DFT results

cubic Laves phase ZrV2, on the lattice of ZrMo2
functional: DFT-PBEsol
mean NN distance: 2.818 Å
⟨d⟩ from the V site to its 6 NNs: 2.665 Å

CaF2-type nickel disilicide, +1.5% shear strain between [001] and [110]
functional: DFT-PBEsol
mean NN distance: 2.325 Å
shortest center-to-vertex distance in the Ni coordination polyhedron: 2.325 Å
maximum distance from Ni to its first-shell neighbors: 2.341 Å

hexagonal YHg2 (space group P6/mmm, #191), on the lattice of LaHg2
functional: DFT (r2SCAN)
mean NN distance: 3.074 Å
⟨d⟩ from the Y site to its 14 NNs: 3.466 Å

rhombohedral zinc silicon nitride (space group R-3m, #166), +1.6% biaxial strain in the (0001) plane, other dimensions held
functional: DFT-PBEsol
mean NN distance: 2.006 Å
shortest center-to-vertex distance in the Si coordination polyhedron: 1.936 Å
maximum distance from Si to its first-shell neighbors: 1.936 Å

defect chalcopyrite zinc gallium sulfide (space group I-4, #82)
functional: DFT-PBEsol
remark: doubtful
mean NN distance: 2.290 Å

Ti3AlB (space group Pm-3m), on the lattice of Ti3AlC
functional: DFT-PBEsol
mean NN distance: 2.242 Å
⟨d⟩ from the B site to its 6 NNs: 2.070 Å

rhombohedral SnGeSSe (space group R3m, #160), +3% biaxial strain in the (0001) plane, other dimensions held
functional: DFT-PBEsol
mean NN distance: 2.753 Å
shortest center-to-vertex distance in the Sn coordination polyhedron: 2.772 Å
maximum distance from Sn to its first-shell neighbors: 3.153 Å

InAlN2 (space group P3m1), -3.6% biaxial strain in the (10-10) plane, other dimensions held
functional: DFT-PBEsol
mean NN distance: 1.906 Å
shortest center-to-vertex distance in the N coordination polyhedron: 1.822 Å
maximum distance from N to its first-shell neighbors: 2.115 Å

LiF (space group Fm-3m), +2% biaxial strain in the (111) plane, other dimensions held
functional: DFT-PBEsol
mean NN distance: 2.028 Å
shortest center-to-vertex distance in the F coordination polyhedron: 2.028 Å
maximum distance from F to its first-shell neighbors: 2.028 Å

rhombohedral NaBiSe2 (space group R-3m, #166), on the lattice of NaInSe2
functional: DFT-PBEsol
mean NN distance: 2.879 Å
⟨d⟩ from the Bi site to its 6 NNs: 2.878 Å

PbMgSe2 (space group R-3m), on the lattice of PbCdSe2
functional: DFT-PBEsol
mean NN distance: 2.875 Å
⟨d⟩ from the Mg site to its 6 NNs: 2.810 Å

WMoN (space group I-4m2), on the lattice of TiMoN
functional: DFT-PBEsol
mean NN distance: 2.085 Å
⟨d⟩ from the W site to its 3 NNs: 2.091 Å

tetragonal ZrHfCN (space group P4/mmm, #123), on the lattice of TiHfCN
functional: DFT-PBEsol
mean NN distance: 2.201 Å
⟨d⟩ from the Zr site to its 6 NNs: 2.208 Å

tetragonal RuIr (space group P4/mmm, #123), on the lattice of NbIr
functional: DFT-PBEsol
mean NN distance: 2.784 Å
⟨d⟩ from the Ru site to its 12 NNs: 2.803 Å

perovskite potassium magnesium trifluoride (space group Pm-3m, #221), +2.4% biaxial strain in the (001) plane, other dimensions held
functional: DFT-PBEsol
mean NN distance: 2.187 Å
shortest center-to-vertex distance in the Mg coordination polyhedron: 1.996 Å
maximum distance from Mg to its first-shell neighbors: 2.044 Å

Rh3Sn2S2 (space group R-3m), on the lattice of Ni3Sn2S2
functional: DFT-PBEsol
mean NN distance: 2.391 Å
⟨d⟩ from the Rh site to its 2 NNs: 2.273 Å